Calculated properties

Crystal & Space group & System & Method & Density of states N(E) averaged over approximately EF ± 0.4 eV [states/eV per atom] \\
\hline
AgCuNiSn & #11 & - & optPBE-vdW & 0.384 \\
TiTa5Al2C4 & #156 & - & r2SCAN+SOC & 0.273 \\
BaSb3 & #12 & Si_Sb defect (3-fold site), 1 in 24 & r2SCAN meta-GGA & 0.151 \\
Sc4AgZn2In & #166 & Hg_Zn defect, 1 in 8 & M06-SX & 0.447 \\